Simulation summary

Task: estimate the GGA-PBEsol result for polar orthorhombic (Pca21) ZrO₂ with Ga on 6.25% of the cation sites and compensating vacancies on 1.56% of the O sites (one Zr₃₀Ga₂O₆₃ quasi-random supercell as a single-domain (111) film, equibiaxial strain of 0%, Voigt axes set with 1 on the long axis and 3 on the polarization vector counted from the fluorite structure) (remark: not checked against measurements).
Answer: piezoelectric constant e33 -1.31 C/m², piezoelectric constant e31 -1.10 C/m², piezoelectric constant e32 -1.87 C/m², piezoelectric constant e15 -0.22 C/m² and piezoelectric constant e24 1.01 C/m²

Task: estimate the DD-RSH-CAM result for interstitial C in 2H-WS2 [P63/mmc].
Answer: distance from the C atom to its nearest neighbour, S (charge 0) 1.64 Å and distance from the C atom to its nearest neighbour, S (charge -2) 1.68 Å

Q: What does B2GP-PLYP-D3(BJ)//ωB97X-D3(BJ) give for the gas-phase dissociative electron attachment e⁻ + HfF(OH)3 → Hf(OH)3 + F⁻ (remark: not checked against measurements)?
A: The thermochemical threshold energy at 0 K is 3.57 eV.

Task: estimate the r²SCAN result for the (111) surface of AlCo [Pm-3m, #221] (slab thickness 16.3 Å, surface cell 1×1, ions relaxed, plane spacing d = 0.81 Å at the cut, as-cut terminations Al and Co, Al side, Al atom at depth 1.52 Å (outermost atom at 0)) (remark: r2SCAN probably overstates the clean faces' magnetism).
Answer: outward displacement from the bulk site 0.10 Å, lateral displacement from the bulk site 0.00 Å, Bader charge 1.88 e, shortest Al-Co distance 2.389 Å and atomic magnetic moment 0.00 μB

Task: estimate the optB88-vdW//rev-vdW-DF2 result for the reaction 20/3 Al3Sc(s) + Sc(acac)3(g) → 5 Al4C3(s) + 2 Sc2O3(s) + 11/3 ScH2(s) + 41/6 H2(g) (acac: acetylacetonate) (remark: this method missed its lab check, putting depositions too far uphill).
Answer: electronic reaction energy -23.13 eV, reaction free energy with each gas at 1 bar (200 °C) -27.12 eV, reaction free energy with each gas at 1 bar (300 °C) -27.42 eV and reaction free energy with each gas at 1 bar (400 °C) -27.74 eV

Task: estimate the r2SCAN+rVV10 result for SiMe2(NMe2)2 adsorbed on amorphous InGaZnO4 with 6.9 OH per nm² (associative (non-dissociative) adsorption at 0.86 nm⁻²) (remark: one small patch, and a learned potential made the glass; the surface is metastable, as it has a lower form; a bond of the surface opens).
Answer: net Bader charge on the adsorbate 0.17 e and vacuum level shift on adsorption -0.40 eV

Task: estimate the PBEsol on r2SCAN+rVV10 geometries result for a shorted capacitor of polar (Pca21) ZrO2 (001) between NiAl(110) electrodes (8 cation planes thick, CsCl-type NiAl strained to fit the film, abrupt single-domain model, polarization counted from cubic fluorite) (remark: the same calculation in HSE06 missed its lab check; the electrode is strained by up to 7.8%; an electrode reconstructed).
Answer: electron barrier (interface that the polarization points away from) 1.23 eV, electron barrier (interface that the polarization points toward) 0.87 eV, hole barrier (interface that the polarization points away from) 2.64 eV and hole barrier (interface that the polarization points toward) 2.99 eV

Task: estimate the r2SCAN+rVV10 result for a surface Pd atom (bonded to 9 Pd, and to O of the adsorbate; 0.1 Å above the adsorbate-free surface's top heavy atom) beside the adsorbed product of the step MoO2Cl2 → MoO2Cl* + Cl* on bare Pd(111) (coverage 0.95 per nm²) (remark: the product may have lower forms).
Answer: shortest bond length Pd-Pd 2.71 Å, longest bond length Pd-Pd 2.84 Å and bond length Pd-O (to the adsorbate) 2.28 Å

Task: estimate the CCSD(T) with measured sublimation enthalpies result for the reaction MoOCl4(g) + 4 Zn(C2H5)2(g) → Mo(s) + 4 Zn(C2H5)Cl(g) + 7/2 C2H4(g) + CO(g) + 3 H2(g).
Answer: reaction enthalpy at 298 K -0.76 eV

Task: estimate the rev-vdW-DF2 result for the SiBr₂ adsorbate on (021)-oriented C49 TiSi₂ terminated by its Si plane (lattice constants a < c < b) (remark: some starts fell apart, so it may be short-lived).
Answer: shortest bond from adsorbate Si to surface Si 2.39 Å and longest Br-Si bond length within the adsorbate 2.28 Å

Q: What does HSE give for AlTi₂C MAX phase (remark: not checked against measurements)?
A: The ballistic conductance per area (across the (0001) plane) is 0.170 ×10¹⁵ S/m², the ballistic conductance per area (across the (10-10) plane) is 0.537 ×10¹⁵ S/m², the ballistic conductance per area (across the (11-20) plane) is 0.515 ×10¹⁵ S/m², the ballistic conductance per area (across the (10-11) plane) is 0.533 ×10¹⁵ S/m² and the ballistic conductance per area (mean over all planes) is 0.447 ×10¹⁵ S/m².

Task: estimate the LC-ωPBE-D3(BJ)/SMD//B3LYP-D4 result for the breaking of the Ge–Cl bond in Ge(OH)₃-Cl by aqueous OH⁻ (explicit solvation by 3 further H2O, 1 mol dm⁻³ etchant, by an associative mechanism) (remark: this method missed its lab check; in ωB97M-V/SMD it lies below a neighboring minimum, so is no barrier from that side).
Answer: Gibbs energy of the first transition state relative to the separated reactants (Ge-O forms, 25 °C) 15.0 kJ/mol, Gibbs energy of the second transition state relative to the separated reactants (H transfer, 25 °C) 19.6 kJ/mol and Gibbs energy of the third transition state relative to the separated reactants (Ge-Cl breaks and 2 H transfers, 25 °C) 13.7 kJ/mol